First-principles data

r²SCAN+rVV10 gives the band of the O-H stretch of weakly hydrogen-bonded OH bonded to Al and Si (one mode per cell) at the reacting site after the step O-SiMe3* + AlMe2(OiPr) → O-AlMe(OiPr)* + SiMe4 (earlier: SiMe3(NMe2) binds at O-H and loses NMe2 as HNMe2) on α-cristobalite SiO2(101) slab bearing 4.9 single silanols (≡Si-OH) per square nanometer of surface (cell area 1.6 nm²) (remark: the product may have lower forms) a mean length of the stretching bonds of 0.974 Å, a Cartesian force constant between the bond's two atoms (along the bond) of 44.7 eV/Å² and a hydrogen-bond length from H to O of 2.40 Å.